| Compound | Symmetry | System | Theory | Remark | Magnetization M [μ_B/atom] |
|---|---|---|---|---|---|
| TiV<sub>3</sub>O<sub>6</sub> (titanium vanadium oxide) | R3, No. 146 | - | r2SCAN+rVV10 | - | 0.7 |
| ZrVS3Se | P3m1 | - | rVV10 | - | 0.2 |
| Sc<sub>2</sub>MnNi<sub>2</sub>Sn intermetallic | P-3m1, No. 164 | keeping the Sc<sub>2</sub>MnRu<sub>2</sub>Sn lattice | PBEsol | - | 0.6 |
| TaVCo<sub>6</sub> intermetallic | Cmmm, No. 65 | - | BEEF-vdW | doubtful | 0.6 |